Compound, Symmetry, System, Theory, Result
ScAg2Ga, P4/mmm, -, LDA, density of states within about 0.2 eV of the Fermi level 0.487 states/eV per atom; mean Fermi velocity 4.916 10⁵ m/s
Ti2Au2CuZnAl2, P-4m2, on the lattice of Sc2Au2CuZnAl2, r²SCAN+SOC, density of states within about 0.2 eV of the Fermi level 0.571 states/eV per atom